Simulation summary

Task: estimate the GGA-PBEsol result for ordered Ba0.5Sr0.5ZrO3 in Pmm2, No. 25.
Answer: frequency of the highest optical mode at Γ in the computed cell 791.9 1/cm

Task: estimate the PET-MAD-S 1.6+D3(BJ) (machine-learned potential) result for zinc iodide in P-3m1, No. 164.
Answer: frequency of the highest optical mode at Γ in the computed cell 169.4 1/cm

Q: What does GGA-PBEsol give for lead titanate in I4/mcm, No. 140?
A: The frequency of the highest optical mode at Γ in the computed cell is 788.7 1/cm.

Q: What does MACE-MPA-0+D3(BJ) (machine-learned potential) give for LaPtSb in F-43m, No. 216?
A: The frequency of the highest optical mode at Γ in the computed cell is 149.6 1/cm.

Q: What does GFN1-xTB (tight binding) give for ordered Sn0.5Si0.5 in Cmc21, No. 36?
A: The frequency of the highest optical mode at Γ in the computed cell is 361.7 1/cm and the enthalpy of mixing ΔH_mix with respect to pure P63/mmc silicon and P63/mmc tin is 220.7 meV/atom.

Task: estimate the PET-OMAD-S (machine-learned potential) result for a freestanding sheet of ordered B2CSe0.5S0.5.
Answer: frequency of the highest optical mode at Γ in the computed cell 971.5 1/cm

Q: What does vdW-DF2 give for ordered AgI0.25Br0.75 in Pm-3m, No. 221?
A: The frequency of the highest optical mode at Γ in the computed cell is 107.8 1/cm and the mixing energy relative to AgBr and AgI in the Fm-3m structure is 6.136 meV/atom.

Q: What does GGA-PBE give for a freestanding sheet of ordered GeSe0.5S0.5?
A: The frequency of the highest optical mode at Γ in the computed cell is 308.9 1/cm and the E_mix (reference: GeSe and GeS sheets of the same type) is 4.530 meV/atom.